Calculated properties

According to SCAN, a sheet of PdPtSe2S2 (+2.25% uniaxial strain along a shortest lattice vector) has a calculated minimum direct band gap of 1.647 eV.